Computed values

## monoclinic HfO2 (No. 14), oxygen interstitial neighboring a silicon-for-hafnium substitution, charge -1, spin 1/2, about C1 symmetry
DD-PBE0 on HSE06 geometries results
remark: this charge is never the stable one
net spin magnetization summed over all Hf sites: -0.02 electrons
net spin magnetization summed over all O sites: 1.00 electrons
net spin magnetization summed over all Si sites: 0.01 electrons